DFT results

Formula  Symmetry  Case  Functional  Remark  Result
Ca4LaO5  I4/m, No. 87  -  r2SCAN  -  volume per atom 14.5 Å³/atom
K4OBr2  I4/mmm, No. 139  -  HISS  -  calculated bandgap energy Eg from HISS 2.81 eV; calculated Eg^dir − Eg (HISS) 0.00 eV
thorium digermanide  Cmcm, No. 63  (021) face  r2SCAN  -  vacuum work function 4.23 eV
Mn3Fe6Ga3Ge2  Amm2, No. 38  -  r2SCAN  -  calculated Eg 0.00 eV
CsCl-type PdBe  -  (110) face  PBE  -  γ_surf 1.63 J/m²
BiTiO3Cl  C2/m, No. 12  -  r2SCAN+rVV10  -  calculated Eg 2.82 eV
ZrIr2Si2  I4/mmm, No. 139  point defect H_i  PBEsol  -  E_bind (single H interstitial) -0.63 eV; relaxation volume of one H interstitial 2.1 Å³; change in the cell's net magnetic moment due to a single hydrogen interstitial 0.00 μ_B
Si: the Si(001) surface with 1 B and 2 Si added, structure bd76ed  -  -  Ours   (PBEsol)  -  E − E_initial -2.22 eV
LiHg2InTe4  I-42m  -  r2SCAN with spin-orbit coupling  -  valley splitting Δv of the valence band edge at the r²SCAN level 0.000 meV
V2ZnGaN  P3m1, No. 156  -  r2SCAN  -  net magnetization 0.00 μ_B/atom
BaTh2Au2Si4  P-6m2, No. 187  (0001) face  PBE  -  γ_surf 0.84 J/m²
Zn2P2SeS5  P21/m, No. 11  (001) face, against: water  HSE06, with the vacuum from r2SCAN+rVV10  -  ionization potential from the HSE06 hybrid functional 6.44 eV; depth of the HSE06 conduction band minimum below the vacuum level 3.40 eV
CaLuPt2  Fm-3m  (110) surface  r2SCAN  -  γ_surf 1.00 J/m²
BaPt  Pm-3m, No. 221  (210) face  PBE  -  vacuum work function 2.23 eV
Cs2PtI4  P4/mmm, No. 123  -  r2SCAN+rVV10  -  formation enthalpy -1.07 eV/atom
Li2Ca3S4  P63mc, No. 186  -  r2SCAN  -  volume per atom 20.6 Å³/atom
RbKCuP  Pnma, No. 62  -  r2SCAN+rVV10  -  theoretical density 3.38 g cm⁻³; ΔE vs. competing phases 4 meV per atom; E_coh per atom 2.77 eV/atom
monoclinic ZrO2 supercell with 1 extra N, 3 extra H and 2 missing O (net charge +2, model 532877)  -  -  Ours   (PBEsol)  -  E − E_initial -0.63 eV
PtGa  Pm-3m, No. 221  (110) face  r2SCAN  -  vacuum work function 4.81 eV
Tb5Ni2In  I4/mcm, No. 140  -  BEEF-vdW  -  formation enthalpy -0.35 eV/atom
(Me2N)3SiMe at a process temperature of 150 °C  -  -  Ours   (PBE-D3)  -  transition state energy ETS on the oxide surface 0.34 eV; reaction energy E_rxn on the oxide substrate -0.74 eV; log (base 10) of the selectivity factor for oxide 9.59
Nb2CCl2  R-3m, No. 166  -  rev-vdW-DF2  -  net magnetization 0.00 μ_B/atom
InGa(BO3)2  P312  -  r2SCAN+rVV10  -  theoretical density 5.24 g cm⁻³; ΔE vs. competing phases 76 meV per atom; E_coh per atom 5.84 eV/atom
HF + CF₃COOH (T = 160 °C, p = 10000 Pa)  -  -  Ours   (PBE-D3)  the pressure is the additive's, beside 1,000 Pa of HF  helper-assisted transition-state energy on nitride -0.64 eV; helper-mediated fraction of the overall rate on nitride 0.99; energy of the additive-mediated transition state on the oxide surface 0.03 eV; log₁₀ of the etch rate R_nitride in nm·min⁻¹ 1.89; log₁₀ of the selectivity S for nitride 7.00